Calculations on Au3 Cl3 Cs3 K1 Rb2 in Cm, no. 8 with PBEsol yield a bulk elastic modulus of 13 GPa.
With rVV10, we obtain for Ca1 I6 Mg2 in C2/m, no. 12 a bulk elastic modulus of 18 GPa.
With SevenNet-0 (machine-learned potential), we obtain for ZnTiPt6 in P4/mmm a bulk elastic modulus of 209 GPa.
Calculations on Ti2CuGe in P4/mmm with PET-OMat-S (machine-learned potential) yield a bulk elastic modulus of 125 GPa.
Calculations on KNa2P in Fm-3m with HSE12 yield a bulk elastic modulus of 26 GPa.
Calculations on C1 N1 V1 Zr3 in Imm2, no. 44 with MACE-MPA-0 (machine-learned potential) yield a bulk elastic modulus of 149 GPa.
With PET-OMAD-S (machine-learned potential), we obtain for In1 Mg2 Na1 S2 Se2 in Fmm2, no. 42 a bulk elastic modulus of 42 GPa.
With PET-OMat-S (machine-learned potential), we obtain for S1 Se1 Sn2 Te2 in Pm, no. 6 a bulk elastic modulus of 18 GPa.
With MACE-MPA-0 (machine-learned potential), we obtain for Cu1 Fe2 Pd4 Pt1 in Cmmm, no. 65 a bulk elastic modulus of 180 GPa.
Calculations on Ag1 Al1 Cu1 Ir1 in F-43m, no. 216 with PET-OMat-S (machine-learned potential) yield a bulk elastic modulus of 163 GPa.
Calculations on Ag2AlBTeSe3 in P1 with r²SCAN yield a bulk elastic modulus of 56 GPa.
Calculations on Au1 Nb1 Sc1 Ti1 in P4mm, no. 99 with PBEsol yield a bulk elastic modulus of 124 GPa.